- tetragonal (P42/nmc) Hf0.25Zr0.75O2:Sr with Sr at a cation-site fraction of 3.12% and compensating V_O at an O-site fraction of 1.56%, stress-free, one quasi-random Zr24Hf7SrO63 cell: r2SCAN+rVV10 (remark: the tetragonal cell is distorted, and is tetragonal only on average) mean Born effective charge of Sr 2.61 e, mean Born effective charge of Zr 5.40 e, mean Born effective charge of Hf 5.28 e, mean Born effective charge of O -2.69 e
- complexation of aqueous [B(OH)3] by C2H4O2 to form [B(C2H3O2)(OH)2] with loss of H2O, ligand, in any protonation state: acetate: LC-ωPBE-D3(BJ)/SMD//B3LYP-D4 with no outer waters (remark: not checked against measurements, and ωB97M-V/SMD's mean absolute error on binding constants is 8.1 log units) log10 of the equilibrium constant at 25 °C -5.5
- adsorption system of C2H2 on hydroxylated ZrO2(-111) (monoclinic phase), 4.5 bridging OH nm^-2, coverage 0.75 per nm², intact: r2SCAN+rVV10 (remark: a bond of the surface opens) vacuum level shift on adsorption 0.00 eV
- W_In-H complex near the amorphous Al2O3/bixbyite In2O3(001) interface, 0.9 Å into the bixbyite In2O3 from interface 1: DFT-HSE06 (remark: one site in one model) net spin moment (charge state 0) 2 μB, largest Hirshfeld spin of one atom, on W (charge state 0) 1.56 μB
- gaseous Cu(NH2)2, name: diamidocopper: ωB97X-D3(BJ) Cu-N distance (center to ligand) 1.773 Å, N-Cu-N angle 180 degrees
- wurtzite BeO [P63mc], interstitial Co: G₀W₀@r2SCAN + r2SCAN relaxation energies (remark: a lower state may be missing; less sure for a partly filled d or f shell; the host's gap may be too narrow; not converged with the cell's size; not checked against measurements) transition level above valence band (0/-1) 8.08 eV
- amorphous InGaZnO4 (cooled at 3 K/ps), O atom (neighbours Ga at 1.87 Å (which has 4 O), Zn at 1.98 Å (4 O), In at 2.14 Å (5 O), Ga at 2.20 Å (5 O); 2.88 Å from the defect) at an O vacancy holding one H (charge 0; as H on metal; the missing O was bonded to 3 In; nearest metals In at 2.1 Å, In at 2.1 Å, In at 2.2 Å, Zn at 2.9 Å and Ga at 3.5 Å): HSE06 on r2SCAN geometries (remark: a learned potential made the glass; it may ionize in a larger cell; this form is never the stable one in HSE06) net s spin on the atom (in its PAW sphere) 0.005 electrons, net p spin on the atom (in its PAW sphere) 0.026 electrons
- orthorhombic lanthanum nickel silicide LaNiSi2 [Cmcm], r2SCAN structure, axes c < a < b: DFT-PBEsol ballistic conductance per area (across the (111) plane) 0.546 ×10¹⁵ S/m²
- bare (111)-oriented rhodium surface, O atom (bonded to C, and to Rh of the surface; accepting an H bond from O) of intact adsorbed acetylacetone (enol), coverage 1.01 per nm²: PBEsol ΔSCF on r2SCAN+rVV10 geometries (remark: not checked against measurements) core-level O 1s binding-energy shift (relative to O bonded to C in gaseous Hacac, after adding the adsorbate-free surface's work function) -1.49 eV
- MeCN adsorbed on α-cristobalite SiO2(101) with 4.9 single silanols per nm², coverage 0.61 per nm², intact: r2SCAN+rVV10 shortest hydrogen bond (O-H···N, from the surface's H to the acceptor) 1.81 Å, largest change in C-C bond length on adsorption -0.005 Å, largest change in C-H bond length on adsorption 0.001 Å, largest change in C-N bond length on adsorption -0.001 Å
- β-N4Si3, vanadium incorporated on the Si sublattice, charge -1, 2 unpaired electrons, no free-carrier scattering, averaged over directions: PBEsol (partly with r2SCAN force constants) + T-matrix and Boltzmann transport (remark: the same calculation in r2SCAN missed its lab check on dopants that give free carriers; the defect's scattering is probably a little low; leaves out scattering by the defect's spin or reorientation; this method makes the pure crystal's conductivity far too high; a defect's relative effect may be much too large) threshold defect concentration (lowering the lattice thermal conductivity at 300 K by 10%) 4.1e+18 cm⁻³, threshold defect concentration (lowering the lattice thermal conductivity at 300 K by 50%) 6.1e+19 cm⁻³
- the gas-phase reaction Pt(CH3)2(cod) → Pt(cyclo[CH2CH2CHCHCH2CHCHCH])(CH3) + CH4, cod: 1,5-cyclooctadiene: rev-vdW-DF2//PBE0-D3(BJ) (remark: not checked against measurements) reaction enthalpy at 298 K 94.9 kJ/mol
- the transition state of the gas-phase silylation Ru(EtCp)2 + SiH4 → Ru(EtCp)(SiH3) + EtCpH, singlet path, step 2 of 2; EtCpH: 1-ethylcyclopentadiene: ωB97X-D3(BJ) magnitude of the imaginary frequency 767 cm-1, Ru-H distance (additional bond between the two reactants) 1.65 Å, Ru-H Mayer bond order (additional bond between the two reactants) 0.51, total Hirshfeld charge on the first reactant's atoms 0.22 e
- intermediate in the aqueous oxidation of the In-As bond of In(OH)2(H2O)-AsH2 (a cluster model of InAs) by HO2⁻, 3 further explicit waters, etchant at 1 mol/L, multistep oxidation; at this point: with the bond whole and no new group other than water on the metal after the oxidant has split: B3LYP-D4/C-PCM In-As distance (bond to the leaving group) 3.023 Å
- polar orthorhombic (Pca21) ZrO2 with Mg on 3.12% of the cation sites and compensating vacancies on 1.56% of the O sites, (111) film at 0% biaxial strain, one quasi-random Zr31MgO63 cell, single domain, axis 1 the long one and 3 along the polarization as counted from fluorite: r2SCAN+rVV10 (remark: not checked against measurements) elastic constant C44 81 GPa, elastic constant C55 79 GPa, elastic constant C66 115 GPa
- Ir(111) slab, initially bare, with Br surface coverage of 11.8 atoms per square nanometre, 0.76 nm² cell: r2SCAN+rVV10 (remark: a rebuilt layer, which a real surface needn't reach) mean Bader charge before the modification (lifted surface Ir bonded to 5 Br of the added atoms) -0.07 e, mean Bader charge after the modification (lifted surface Ir bonded to 5 Br of the added atoms) 0.67 e
- orthorhombic hafnium oxide HfO2 [Pca21], V(Hf)–V(O), charge -3, spin 1/2, on the O site with 3 Hf at a mean 2.10 Å, about C1 symmetry, nucleus: O with 4 Hf at 2.07 to 2.25 Å, 5.41 Å from the atom with the most spin: DD-PBE0 on HSE06 geometries (remark: the electron may be partly the host's own) isotropic ¹⁷O hyperfine coupling a -15.8 MHz, axial ¹⁷O hyperfine coupling b (A∥ = a + 2b) -1.98 MHz, quadrupole coupling eQVzz/h of ¹⁷O -1.27 MHz, net spin on the atom (in its Voronoi cell) 0.014 electrons
- the reaction SiHCl2* → SiCl2* + H* on Si-terminated C54-TiSi2(111): harmonic transition-state theory on rev-vdW-DF2 (remark: this method missed its lab check on barriers) log10 of the forward rate constant in s⁻¹ (200 °C) 10.2, log10 of the forward rate constant in s⁻¹ (300 °C) 10.8, log10 of the forward rate constant in s⁻¹ (400 °C) 11.1, log10 of the backward rate constant in s⁻¹ (300 °C, per site at unit coverages) 9.5
- gas-phase reaction Al(CH3CH(CH2)CH3)Br2 → Al(CH3CHCH2)Br2 + CH3: a collision-limit estimate on r2SCAN-D4//PBE0-D3(BJ) with Lindemann falloff (remark: not checked against measurements) log10 of an upper bound on the rate constant in s⁻¹ (300 °C, in 100 Pa of N2) -7.4
- tetragonal PbTiO3 [P4mm], Mo on Ti's site: DFT-HSE06 distance from the Mo atom to its nearest neighbour, O (charge +2) 1.71 Å, displacement of the Mo atom from the lattice site (charge +2) 0.15 Å, distance from the Mo atom to its nearest neighbour, O (charge +1) 1.71 Å, displacement of the Mo atom from the lattice site (charge +1) 0.08 Å, distance from the Mo atom to its nearest neighbour, O (charge 0) 1.83 Å, displacement of the Mo atom from the lattice site (charge 0) 0.17 Å
- gaseous CrI2, name: chromium diiodide: B2GP-PLYP-D3(BJ)//ωB97X-D3(BJ) (remark: not checked against measurements; an electronic state is unsure) vertical ionization energy 9.18 eV
- Be-doped wurtzite AlN with 12.5% cation substitution and compensating N vacancies on 4.17% of N sites, stress-free, one quasi-random Al42Be6N46 cell, single domain: DFT-PBEsol (remark: not checked against measurements) piezoelectric constant e33 1.52 C/m², piezoelectric constant e31 -0.60 C/m², piezoelectric constant e15 -0.30 C/m², piezoelectric constant e31,f of a clamped film -1.09 C/m²
- Al(NMe2)3 adsorbed on Si(100)-(2×1), with one Cl on each dimer atom, coverage 0.85 per nm², intact: r2SCAN+rVV10 (remark: the gap nearly closes, so it's sensitive to the cell and method; at best metastable, as a reacted form is lower in r2SCAN+rVV10) deformation energy of the surface 0.00 eV, deformation energy of the adsorbate 0.01 eV, interaction energy of the deformed adsorbate and surface -0.56 eV, nonlocal dispersion term of the adsorption energy -0.42 eV
- wurtzite Al0.75Sc0.25N with As on 2.08% of the anion sites, stress-free, one quasi-random Al36Sc12N47As cell, single domain: DFT-r2SCAN (remark: the same calculation in r2SCAN+rVV10 missed its lab check) piezoelectric constant d33 12.7 pm/V, piezoelectric constant d31 -4.7 pm/V, piezoelectric constant d15 -2.3 pm/V, piezoelectric constant d33,f of a clamped film (along c) 8.23 pm/V